First-principles data

1. H_O in the a-HfO2/a-SiO2 stack between TiN(001) contacts with 1.7 excess O per nm², 2.1 Å off the electrode's outermost plane at interface 2 (with a-SiO2), site: 1 Si + 1 Ti, 8.6×10¹³ per cm²: PBEsol (remark: one site in one model) number of Bader electrons that the electrode gains from the defect 0.49, Bader charge of the H atom -0.68 e
2. α-quartz SiO2(10-10) with 7.6 vicinal silanols per nm², band of the Si-O stretch of OH bonded to Si (mixed with the motion of the slab's own bonds; the highest in wavenumber of 3 such; one mode per cell) at the reacting site after the step O-H* + HfCl4 → O-HfCl3* + HCl, 1.3 nm² cell: r2SCAN+rVV10 (remark: such values missed their lab check in r2SCAN+rVV10; the product may have lower forms) harmonic wavenumber 984 cm-1, harmonic wavenumber with D in place of H 991 cm-1
3. zinc-blende indium phosphide (space group No. 216), complex formed by an In vacancy and an O substitutional on P (V_In–O_P), -1 charge state, S = 1/2, symmetry close to Cs: r2SCAN on HSE06 geometries net spin on all the In atoms 0.03 electrons, net spin on all the O atoms 0.00 electrons, net spin on all the P atoms 0.97 electrons
4. Mo on the Co sublattice at the Σ5 (310)[001] symmetric tilt GB of CoSi2 with the fluorite structure, one segregated atom for every 0.89 nm² of boundary: RPBE (remark: not checked against measurements; a lower, rearranged form isn't counted; the solute relaxes over 1 Å off that site) segregation energy from its most stable form, off the lattice sites beside an empty Co site, in bulk CoSi2 (negative if bound) (most stable site) -1.93 eV